Simulation summary

InGaZnO₄ in the amorphous phase, O atom (neighbours Ga at 1.93 Å (which has 4 O), In at 2.16 Å (5 O), In at 2.17 Å (6 O), In at 2.34 Å (6 O); 2.5 Å from the defect) at an O vacancy (charge 0; the missing O was bonded to 3 In and 1 Ga; nearest metals In at 1.8 Å, In at 2.0 Å, In at 2.2 Å, Ga at 2.4 Å and Ga at 3.3 Å); HSE06 ΔSCF on r2SCAN geometries (remark: not checked against measurements; a learned potential made the glass); ΔBE(O 1s) relative to the O mean in the defect-free film 0.11 eV